La3N2S [P-3m1] by r²SCAN -> quadrupole coupling size (S) 1.23 MHz, highest NQR line (S) 0.614 MHz
tetragonal Ga2Pd9Cr [P4/mmm] by r²SCAN -> quadrupole coupling size (Ga) 0.184 MHz, highest NQR line (Ga) 0.092 MHz
BaSrCuGe3 [Fmmm] by r²SCAN -> quadrupole coupling size (Sr) 4.12 MHz, highest NQR line (Sr) 0.686 MHz, field gradient Vzz (Cu) 5.24 ×10²¹ V/m², field gradient's asymmetry (Cu) 0.00, quadrupole coupling size (Cu) 27.9 MHz, highest NQR line (Cu) 13.9 MHz
triclinic CoZnGe2O6 [P-1] by r2SCAN+U -> quadrupole coupling size (Co) 101 MHz, highest NQR line (Co) 21.0 MHz
monoclinic NbScSr2O6 [C2/m] by r²SCAN -> quadrupole coupling size (Sc) 2.91 MHz, highest NQR line (Sc) 0.593 MHz, field gradient Vzz (Nb) 1.15 ×10²¹ V/m², field gradient's asymmetry (Nb) 0.70, quadrupole coupling size (Nb) 8.92 MHz, highest NQR line (Nb) 1.43 MHz
cubic Ba4As3 [I-43d] by r2SCAN+rVV10 -> quadrupole coupling size (As) 11.5 MHz, highest NQR line (As) 5.75 MHz
trigonal PtBaSbO6 [P312] by r²SCAN -> quadrupole coupling size (Sb) 120 MHz, highest NQR line (Sb) 35.5 MHz, field gradient Vzz (O) -11.3 ×10²¹ V/m², field gradient's asymmetry (O) 0.88, quadrupole coupling size (O) 6.99 MHz, highest NQR line (O) 1.89 MHz
trigonal TaTiBiO6 [P-31c] by r²SCAN -> quadrupole coupling size (Ti) 3.02 MHz, highest NQR line (Ti) 0.647 MHz, field gradient Vzz (Ta) 7.83 ×10²¹ V/m², field gradient's asymmetry (Ta) 0.00, quadrupole coupling size (Ta) 600 MHz, highest NQR line (Ta) 129 MHz
rhombohedral Zr4Hf3ScN8 [R-3m] by r²SCAN -> quadrupole coupling size (Hf) 171 MHz, highest NQR line (Hf) 35.8 MHz
Ba2In2Sb2P [P-1] by r2SCAN+rVV10 -> quadrupole coupling size (In) 108 MHz, highest NQR line (In) 18.0 MHz, field gradient Vzz (Sb) -32.3 ×10²¹ V/m², field gradient's asymmetry (Sb) 0.65, quadrupole coupling size (Sb) 424 MHz, highest NQR line (Sb) 119 MHz
chalcopyrite InAlAs2 [I-42d] by r2SCAN+rVV10 -> quadrupole coupling size (Al) 1.00 MHz, highest NQR line (Al) 0.300 MHz, field gradient Vzz (As) -4.69 ×10²¹ V/m², field gradient's asymmetry (As) 0.71, quadrupole coupling size (As) 35.3 MHz, highest NQR line (As) 19.1 MHz
cubic RuLa3Br3 [I4_132] by r2SCAN+rVV10 -> quadrupole coupling size (Ru) 77.8 MHz, highest NQR line (Ru) 23.3 MHz, field gradient Vzz (Br) 4.03 ×10²¹ V/m², field gradient's asymmetry (Br) 0.38, quadrupole coupling size (Br) 30.1 MHz, highest NQR line (Br) 15.4 MHz